First-principles data

## KNi(CO3)2 (space group R-3)
r2SCAN+U results
free-carrier plasma frequency: 1.37 eV
root mean square (RMS) electron velocity on the Fermi surface: 2.16 ×10⁵ m/s
interconnect figure of merit ρλ: 56.5 ×10⁻¹⁶ Ω m²
lowest plasma frequency ωp: 0.10 eV
max. plasma freq.: 1.68 eV
electrical resistivity times electron mean free path (ρ·λ) for transport along the best axis: 37.8 ×10⁻¹⁶ Ω m²

## Tl2CaUSe4 (space group P2/m)
r2SCAN+rVV10 results
hole effective mass along b: 0.71 mₑ
effective hole mass along a direction tilted 3° from the normal to the b–c plane: 5.5 mₑ
hole effective mass at 3° from the c axis: 25 mₑ

## Y3IrC4 (space group C2/m)
DFT-r2SCAN results
absorption cross section per particle volume (C_abs/V) for a small sphere immersed in water, 400 to 700 nm: 19 μm²/μm³
absorption cross section per particle volume (C_abs/V) for a small sphere immersed in water, 700 to 1350 nm: 6.2 μm²/μm³

## Y3Fe2Co7 (space group R-3m)
r2SCAN + SOC results
magnetization due to electron spin: 0.93 T

## C8H4N4O2Pb (space group C222_1)
r2SCAN+rVV10 results
electric field gradient (EFG) Vzz at lead nuclei: 25.4 ×10²¹ V/m²
EFG asymmetry parameter η at the Pb site: 0.65
electric field gradient (EFG) Vzz at oxygen nuclei: 9.75 ×10²¹ V/m²
EFG asymmetry parameter η at the O site: 0.92
absolute value of eQV_zz/h at the oxygen nucleus: 6.04 MHz
maximum oxygen nuclear quadrupole resonance (NQR) frequency: 1.62 MHz

## CuScOS (space group R-3m)
DFT-r2SCAN results
energy separation between the two highest valence bands: 0.00 eV

## La3NiPd2Sn3 (space group P-62m)
DFT-r2SCAN results
average Bader volume of La: 22.1 Å3
average Bader volume of Ni: 16.6 Å3
average Bader volume of Pd: 24.7 Å3
average Bader volume of Sn: 26.1 Å3

## Cu2HfIn (space group P63/mmc)
DFT-r2SCAN results
imaginary dielectric function ε2 (interband only) at 0.5 eV: 16
imaginary dielectric function ε2 (interband only) at 0.75 eV: 17
imaginary dielectric function ε2 (interband only) at 1 eV: 20
imaginary dielectric function ε2 (interband only) at 1.25 eV: 22
imaginary dielectric function ε2 (interband only) at 1.5 eV: 22
imaginary dielectric function ε2 (interband only) at 2 eV: 26